vdW-DF-C09 gives TaRu3 (Pm-3m) (+1% uniaxial strain along [110]) a volume per atom of 14.5 Å^3/atom. DFT (PBE) predicts that monoclinic As₂Br₂HgIn₂ (C2) (+1.12% shear strain between [001] and [010]) has an elastic strain energy of 0.107 meV/atom and a shear component of the stress tensor of 0.088 GPa.